DFT results

Formula & Case & Theory & Remark & Adsorption energy contribution from nonlocal vdW correlation [eV] \\
\hline
ZrCp(NMe2)3 adsorbed on fluorinated anatase TiO2(101), with 5.2 terminal F and 5.2 bridging F per nm² & non-dissociative adsorption, θ = 0.86 nm⁻² & r²SCAN+rVV10 & the gap nearly closes, so it's sensitive to the cell and method & -0.73 \\